DFT (r2SCAN) predicts that orthorhombic Al2GaPd5 (space group Pbam) has a bandwidth of hyperbolic dispersion of 0.00 eV and a mean interband ε″ (800–2500 nm) of 48.

DFT (r2SCAN) predicts that orthorhombic PtRh4B2 (space group Ima2) has a bandwidth of hyperbolic dispersion of 0.00 eV and a mean interband ε″ (800–2500 nm) of 62.